When one impact of a neutral 12 eV H atom on clean Si(100)-p(2×2) with buckled dimers (incident along the normal, aimed at a point 0.1 Å from the middle of the widest gap between the top atoms, on a line that passes 2.00 Å from Si 1.4 Å below the top and 0.10 Å from Si 2.7 Å below the top, slab at 0 K) is calculated with r2SCAN molecular dynamics (remark: one trajectory, not a mean), the peak depth of the impinging H relative to the slab's highest atom (negative on the vacuum side) is 1.86 Å, the r_min(projectile–Si) over the trajectory is 0.83 Å and the highest recoil energy among the slab's silicon atoms is 1.73 eV. When a MnP-structured polycrystalline NiSi metallization line with a 1 nm insulating liner (trench twice as deep as wide, 295 K, diffuse walls, grain length three times the conductor's width) is calculated with PBEsol + a Boltzmann-Landauer line model (remark: not checked against measurements; some of the line model's inputs missed their lab checks; the grain boundaries' resistance may not be converged; the grain boundaries' resistance may depend on the cell), the R_line per unit length at trench CD = 12 nm is 1060 Ω/μm.